Formula, Symmetry, System, Theory, Computed smallest direct gap [eV]
Mg3ZnSe3Te, Pm, -, GW (G0W0@HSE06), 3.593
O4Sn3, P2_1/c, +2% uniaxial strain along [001], HSE12s, 2.711